First-principles data

According to HISS, MnCoPt2Ni2 (P2/m) has an electronic DOS in a window of about ±0.2 eV centered on the Fermi energy of 0.188 states/eV per atom, a near-EF spin polarization of -10.41 % and a largest local spin magnetic moment μ_spin of 4.189 μ_B.

According to DFT-HSE06, a MgPd2(010) slab (Pnma, No. 62) (t_film = 8.2 Å) has an electronic DOS in a window of about ±0.2 eV centered on the Fermi energy of 0.174 states/eV per atom.

At the r2SCAN+SOC level, a Mo8Ta2W(001) slab (C2/m, No. 12) (t_film = 20.5 Å) shows an electronic DOS in a window of about ±0.2 eV centered on the Fermi energy of 0.631 states/eV per atom.

According to DFT-HSE06, a CuIn3Sr(100) slab (I4mm, No. 107) (t_film = 9.0 Å) (remark: doubtful) has an electronic DOS in a window of about ±0.2 eV centered on the Fermi energy of 0.401 states/eV per atom.

According to BEEF-vdW, a MgNi5P2(010) slab (Immm, No. 71) (t_film = 15.9 Å) has an electronic DOS in a window of about ±0.2 eV centered on the Fermi energy of 0.588 states/eV per atom.

At the DFT (LDA) level, a CrN3Zr2(001) slab (Immm, No. 71) (t_film = 9.3 Å) shows an electronic DOS in a window of about ±0.2 eV centered on the Fermi energy of 0.347 states/eV per atom, a near-EF spin polarization of 3.34 % and a largest local spin magnetic moment μ_spin of 2.786 μ_B.

At the DFT-PBEsol level, a (100) film of CaPdAuGa2 (about 8 Å thick (on the ordered crystal's own axes), with Cd for the outermost Au) shows an electronic DOS in a window of about ±0.2 eV centered on the Fermi energy of 0.565 states/eV per atom.

At the DFT-HSE06 level, PtNiGa (C2/m) shows an electronic DOS in a window of about ±0.2 eV centered on the Fermi energy of 0.307 states/eV per atom.